First-principles data

Formula; Symmetry; System; Theory; Remark; Result
Ir16Si15Sb; Cm, monoclinic; -; r2SCAN meta-GGA; -; formation energy from the elements -0.7 eV/atom
CdZnSn2As4; I-4, tetragonal; -; HSE06 hybrid DFT; -; "computed smallest direct band-gap energy E_g,dir 0.45 eV; computed band-gap energy (incl. SOC) 0.32 eV"
Ni5ZrO4(BO3)2; Pnma; -; r²SCANh; -; "computed band-gap energy (incl. SOC) 3.86 eV; density ρ 5.41 g/cm³; energy above the lowest-energy combination of other phases 2 meV per atom"
Mg2CdSeS2; Cmc21, orthorhombic; (010) slab; r²SCAN+rVV10; -; surface energy γ 0.6 J m⁻²
Zr2CoCuSn2; I-42d, tetragonal; -; r²SCAN+rVV10; -; formation energy from the elements -0.5 eV/atom
Ti4SnO10; P-1, triclinic; gap: HSE06, wavelength: 589, thickness: 500; r²SCAN+rVV10 with independent particles and HSE06's gap, where absorption reaches 1 per μm; 0.54 eV above the gap; photon energy at α = 1 × 10⁴ cm⁻¹ 4.00 eV
SrMn7O12; Im-3; (310) surface; r2SCAN meta-GGA; -; surface energy γ 1.4 J m⁻²
ZrTe; P-6m2; -; r2SCAN meta-GGA; -; "modulus of rigidity 59 GPa; Young's modulus E 147 GPa"
Dy2InTe; Cmcm, orthorhombic; -; r2SCAN meta-GGA; -; V/N 28 A^3/atom
ordered ZnTe0.875Se0.125; F-43m, cubic; -; r²SCAN+rVV10; -; "density ρ 5.66 g/cm³; energy above the lowest-energy combination of other phases 12 meV per atom; E_coh 2.67 eV/atom"
BaInAlTe4; I222, orthorhombic; -; r2SCAN meta-GGA; -; "density ρ 5.02 g/cm³; energy above the lowest-energy combination of other phases 15 meV per atom; E_coh 3.46 eV/atom"
MgMoN2; P63/mmc, hexagonal; (10-14) slab; GGA-PBEsol; -; surface energy γ 2.9 J m⁻²
NaRhTe2; P-3m1, trigonal; -; r²SCAN+rVV10; -; bulk modulus B 51 GPa
hexagonal rubidium magnesium fluoride; -; -; r²SCAN+rVV10; -; V/N 14 A^3/atom
ordered HgSe0.5S0.5; P-4m2, tetragonal; -; r2SCAN meta-GGA; -; V/N 28 A^3/atom
ScVSi; Pmmn, orthorhombic; (001) slab; r²SCAN+rVV10; -; work function φ 2.9 eV
LiBa2ReN4; P21/m, monoclinic; -; r2SCAN meta-GGA; -; V/N 17 A^3/atom
Tb5Zn4In; P4/mmm, tetragonal; (105) slab; r2SCAN meta-GGA; -; surface energy γ 1.1 J m⁻²
HfTeSe4; P2/m; -; optB86b-vdW; -; "density ρ 6.48 g/cm³; energy above the lowest-energy combination of other phases 40 meV per atom"
Al7RhRu8O32; P-1; -; r2SCAN meta-GGA; -; formation energy from the elements -1.9 eV/atom
CrRh5; Cmmm; -; r²SCAN with the RPA's correction; -; RPA-corrected mean E_vac for a set of vacancies 2.35 eV
ZnSnAsP; I212121, orthorhombic; (211) slab; r2SCAN meta-GGA; -; surface energy γ 0.7 J m⁻²
Pr2Rh3Ge; R-3m, rhombohedral; -; r2SCAN meta-GGA; -; "density ρ 9.78 g/cm³; energy above the lowest-energy combination of other phases 9 meV per atom; DOS(E_F) 0.52 per eV per atom"
BaHf4N6; C2/m, monoclinic; -; r2SCAN meta-GGA; -; "modulus of rigidity 79 GPa; Young's modulus E 202 GPa"